We ran PBEsol on O_i in bcc W at the asymmetric Σ75 GB (3 -4 0)/(2 -11 10), 52.2° (site ranked 3 of 117 from the most stable by a learned potential, 0.66 solute atoms per nm²) (remark: not checked against measurements) and found that its segregation energy from its most stable site in bulk W (negative if bound) is -3.18 eV.